Simulation summary

According to r2SCAN+U, the (100) surface plane of monoclinic Ni₂Ge₃O₈ (space group C2/m, No. 12) (Ni termination above 2 O) has a γ_surf of 0.69 J m-2.
According to r2SCAN+rVV10, the (110) surface plane of orthorhombic CaBi₂ (space group Cmcm, No. 63) (Ca termination above Bi) has a γ_surf of 0.67 J m-2.
At the r2SCAN meta-GGA level, the (103) surface of Ba2Mn3Sb2O2 (space group I4/mmm) (ending in half a plane of MnO over BaMn) shows a γ_surf of 0.70 J m-2.
At the r2SCAN+rVV10 level, the (001) surface of Ba5Sb3F (space group I4/mcm) (ending in half a plane of SbF over 2 Ba) shows a γ_surf of 0.66 J m-2.
At the r2SCAN meta-GGA level, the (011) surface of CuAuF5 (space group P-1) (ending in F over F and CuAuF) shows a γ_surf of 0.26 J m-2.
At the r2SCAN+rVV10 level, the (010) surface plane of monoclinic C₈H₁₀K₂N₂Zn (space group C2/c, No. 15) (2 H termination above a half-occupied layer of H and 2 C) shows a γ_surf of 0.17 J m-2.
At the r2SCAN meta-GGA level, the (110) surface of Ca2Sb2O2Se3 (space group C2/m) (ending in Se over SbO) shows a γ_surf of 0.31 J m-2.
According to r2SCAN meta-GGA, the (111) surface plane of pyrite-type RhSe₂ (3 Se termination above Se) has a γ_surf of 0.61 J m-2.
According to r2SCAN+rVV10, the (101̄10) surface plane of rhombohedral TlSmSe₂ (space group R3̄m, No. 166) (Se termination above TlSm) has a γ_surf of 0.50 J m-2.
According to r2SCAN+rVV10, the (100) surface of Nd3Au3Bi4 (space group I-43d) (ending in half a plane of Nd2Au2 over 2 Bi) has a γ_surf of 1.14 J m-2.
At the r2SCAN meta-GGA level, the (111) surface plane of beta-MoB (B termination above Mo) shows a γ_surf of 2.63 J m-2.
At the r2SCAN meta-GGA level, the (201) surface plane of tetragonal CaPt₃P (space group P4/nmm, No. 129) (P termination above Pt) shows a γ_surf of 1.01 J m-2.
According to r2SCAN meta-GGA, the (10-1) surface of LuTa3O9 (space group P21/m) (ending in 2 O over Lu and O) has a γ_surf of 1.24 J m-2.
At the r2SCAN+U level, the (101) surface of FeSnF6 (space group P-1) (ending in F over 2 F) shows a γ_surf of 0.40 J m-2.
At the r2SCAN meta-GGA level, the (010) surface of Sr3MoO6 (space group P21/c) (ending in O over O and SrO) shows a γ_surf of 0.86 J m-2.
At the r2SCAN meta-GGA level, the (110) surface of Zr3Si (space group P42/n) (ending in 2 Zr over ZrSi) shows a γ_surf of 1.83 J m-2.
At the r2SCAN meta-GGA level, the (11-2) surface of SrGe(PO4)2 (space group C2/m) (ending in O over O and 2 O) shows a γ_surf of 0.72 J m-2.
At the r2SCAN meta-GGA level, the (112) surface plane of orthorhombic MgCrO₄ (space group Cmcm, No. 63) (O termination above O) shows a γ_surf of 0.58 J m-2.
At the r2SCAN meta-GGA level, the (103) surface plane of tetragonal Ca₃PdAg₂ (space group P4/mmm, No. 123) (Ca₃PdAg₂ termination above Ca₃PdAg₂) shows a γ_surf of 0.66 J m-2.
At the r2SCAN+rVV10 level, the (011̄5) surface plane of rhombohedral SrSn₂As₂ (space group R3̄m, No. 166) (SnAs termination above Sr) shows a γ_surf of 0.52 J m-2.
According to r2SCAN+rVV10, the (11̄0) surface plane of triclinic Nb₂S₉ (space group P1̄, No. 2) (S termination above S and 2 S) has a γ_surf of 0.17 J m-2.
According to r2SCAN meta-GGA, the (112) surface plane of orthorhombic MgB₂C₂ (space group Cmce, No. 64) (a half-occupied layer of B₄C₂ termination above C) has a γ_surf of 1.91 J m-2.
At the r2SCAN meta-GGA level, the (100) surface of KNH2SO3 (space group Pbcm) (ending in K over N) shows a γ_surf of 0.28 J m-2.
According to r2SCAN meta-GGA, the (103) surface of CoPt2 (space group I4/mmm) (ending in CoPt2 over CoPt2) has a γ_surf of 1.81 J m-2.
At the r2SCAN+rVV10 level, the (010) surface plane of orthorhombic AuAlSe₂ (space group Ibam, No. 72) (Se termination above AuAl) shows a γ_surf of 0.19 J m-2.
According to r2SCAN meta-GGA, the (101̄0) surface plane of hexagonal Yb₂Pb (space group P6₃/mmc, No. 194) (YbPb termination above 2 Yb) has a γ_surf of 0.99 J m-2.
According to r2SCAN+rVV10, the (100) surface plane of orthorhombic SnTe₂ (space group Pbca, No. 61) (Te termination above Sn) has a γ_surf of 0.20 J m-2.
At the r2SCAN+rVV10 level, the (001) surface plane of orthorhombic CsLa₂CuSe₄ (space group Cmcm, No. 63) (a half-occupied layer of CsCuSe termination above Se) shows a γ_surf of 0.57 J m-2.
At the r2SCAN meta-GGA level, the (110) surface plane of cubic UPt₄Au (space group F4̄3m, No. 216) (a half-occupied layer of Pt termination above UPt₂Au) shows a γ_surf of 1.69 J m-2.
At the r2SCAN+rVV10 level, the (2-1-15) surface of InSiS3 (space group P-31m) (ending in S (out of In2S6) over 3 S (out of In2S6), Si, In2S3 (out of In2S6), Si, Si, In2S5 (out of In2S6) and Si) shows a γ_surf of 0.45 J m-2.
According to r2SCAN+rVV10, the (001) surface plane of monoclinic HfSe₃ (space group P2₁/m, No. 11) (2 Se termination above Hf) has a γ_surf of 0.17 J m-2.
At the r2SCAN+rVV10 level, the (112̄0) surface plane of rhombohedral HgGa₄Sb₄Te (space group R3m, No. 160) (HgGa₄Sb₄Te termination above HgGa₄Sb₄Te) shows a γ_surf of 0.57 J m-2.